VCl + O⁻ channel of DEA to gaseous VOCl / ωB97M-V//ωB97X-D3(BJ) (remark: not checked against measurements; unsure, as CCSD(T) disagrees) / 0 K thermochemical limit for the reaction 4.84 eV
gas-phase dissociative ionization e⁻ + InH2(iPr) → InH2⁺ + iPr + 2 e⁻ / r2SCAN-D4//ωB97X-D3(BJ) (remark: not checked against measurements) / 0 K thermochemical limit for the reaction 8.78 eV